monoclinic Ba₆S₅Te [C2/m, #12] by r2SCAN+rVV10 -> Ba 5p electron count per atom (filled states) 6.0, centre of gravity of the occupied Ba 5p states with respect to the top of the valence band -11.89 eV, Te 5s electron count per atom (filled states) 1.8, centre of gravity of the occupied Te 5s states with respect to the top of the valence band -8.88 eV, Te 5p electron count per atom (filled states) 5.4, centre of gravity of the occupied Te 5p states with respect to the top of the valence band -0.58 eV
hexagonal C₂Fe₄GaZn [P-6m2, #187] by r2SCAN -> mean Bader charge on iron atoms 0.58 e, mean Bader charge on zinc atoms 0.00 e, mean Bader charge on gallium atoms -0.03 e, mean Bader charge on carbon atoms -1.14 e
trigonal BiF₆Mg [P-31c, #163] by r2SCAN -> effective mass of holes in the a–b plane 10 m_e, c-axis hole effective mass 17 m_e
triclinic Co₅CrO₁₂ [P-1, #2] by r2SCAN+U+rVV10 -> formation energy relative to the convex hull 224 meV per atom, mass density 4.98 g cm⁻³
orthorhombic GaGeSr₂ [Amm2, #38] by r2SCAN -> shear modulus of elasticity 29.9 GPa, E-modulus 71.2 GPa, Poisson's coefficient ν 0.19, mass density 4.42 g cm⁻³, bulk modulus of elasticity 38.1 GPa, universal anisotropic index 0.15
cubic NiRhZnZr [F-43m, #216] by r2SCAN -> average Bader volume of Zr 12.6 Å^3, average Bader volume of Ni 14.4 Å^3, average Bader volume of Rh 19.2 Å^3, average Bader volume of Zn 12.8 Å^3
monoclinic O₂₁P₆RuTa₂ [P2₁/c, #14] by r2SCAN -> O 2p electron count per atom (filled states) 4.7, centre of gravity of the occupied O 2p states with respect to the top of the valence band -6.62 eV
Tl2AgYBr6 [P21/c] by r2SCAN+rVV10 -> Br 4p electron count per atom (filled states) 5.4, centre of gravity of the occupied Br 4p states with respect to the top of the valence band -1.91 eV
Zr4GaPN2 [P-6m2] by r2SCAN -> lightness (L*) 78, CIELAB a* (+ red, − green) 1, CIELAB b* -2, C* 2
monoclinic silver(II) fluorosulfate [P2₁/c, #14] by r2SCAN -> opposite-spin valence band edge below the VBM 0.29 eV, absolute difference between majority- and minority-spin CBM energies 4.47 eV
orthorhombic H₂Na₃O₆Pu [Fdd2, #43] by r2SCAN -> me* along a 22 m_e
NaSn2F5 [P42/nbc] by r2SCAN -> energy offset between the first and second valence bands 0.00 eV
triclinic F₈HgO₂V₂ [P-1, #2] by r2SCAN+rVV10 -> electron effective mass at 16° from the a axis 2.7 m_e, effective mass of electrons at an angle of 19° to the crystallographic b axis 4.8 m_e
monoclinic InO₂₄P₆Sb₃ [Pc, #7] by r2SCAN -> In 5s electron count per atom (filled states) 0.5, centre of gravity of the occupied In 5s states with respect to the top of the valence band -6.26 eV, In 5p electron count per atom (filled states) 0.7, centre of gravity of the occupied In 5p states with respect to the top of the valence band -4.45 eV, Sb 5s electron count per atom (filled states) 0.6, centre of gravity of the occupied Sb 5s states with respect to the top of the valence band -10.27 eV
Mg6PtAu [R-3m] by r2SCAN -> density of states at the Fermi level with spin-orbit coupling 0.28 per eV per atom
tetragonal Ga₃PdSn₄Sr₂ [P-4m2, #115] by r2SCAN -> Ga–Sn nearest-neighbor distance 2.67 Å, Pd–Sn nearest-neighbor distance 2.75 Å, Sr–Pd nearest-neighbor distance 3.48 Å